- SbAsS3 (Pnma, no. 62): G0W0 from r2SCAN (with r2SCAN's spin-orbit coupling added) computed min. direct gap (G0W0, incl. SOC) 1.41 eV, computed difference between the direct and fundamental band gaps (G0W0+SOC) 0.00 eV